crystal & symmetry & system & functional & remark & energy relative to the P3 ordering [meV/atom] \\
\hline
ZrTiSi2O8 & P321 & P321 order with 100% unlike pairs & r²SCAN & - & -0.067 \\
GeSi3O8 & P321 & - & PBE & doubtful: it includes the strain energy of another functional's geometry & 0.013 \\